Calculated properties

LiCr2F6 in No. 131 by r²SCAN+U => density 3.15 g/cm³
ScZrN2 in No. 166 by DFT-r2SCAN => density 5.82 g/cm³, energy above competing phases 11 meV/atom, cohesive energy 6.92 eV/atom, states at Fermi level 0.24 per eV per atom